G0W0@ωB97X-D3(BJ)//ωB97X-D3(BJ) gives gaseous InCl2(iPr-amd) (name: dichloro(N,N'-diisopropylacetamidinato)indium) (remark: not checked against measurements) a binding energy of occupied level 2, counted from the highest, with levels of like energy grouped of 10.6 eV, a binding energy of occupied level 3, counted from the highest, with levels of like energy grouped of 10.9 eV, a binding energy of occupied level 4, counted from the highest, with levels of like energy grouped of 11.5 eV, a binding energy of occupied level 5, counted from the highest, with levels of like energy grouped of 12.2 eV, a binding energy of occupied level 6, counted from the highest, with levels of like energy grouped of 12.6 eV and a binding energy of occupied level 7, counted from the highest, with levels of like energy grouped of 12.9 eV.

G0W0@ωB97X-D3(BJ)//ωB97X-D3(BJ) gives gaseous MgCp(vinyl) (name: (cyclopentadienyl)(vinyl)magnesium) (remark: not checked against measurements) a binding energy of occupied level 2, counted from the highest, with levels of like energy grouped of 9.5 eV, a binding energy of occupied level 3, counted from the highest, with levels of like energy grouped of 13.1 eV, a binding energy of occupied level 4, counted from the highest, with levels of like energy grouped of 13.3 eV, a binding energy of occupied level 5, counted from the highest, with levels of like energy grouped of 13.8 eV, a binding energy of occupied level 6, counted from the highest, with levels of like energy grouped of 13.9 eV and a binding energy of occupied level 7, counted from the highest, with levels of like energy grouped of 14.7 eV.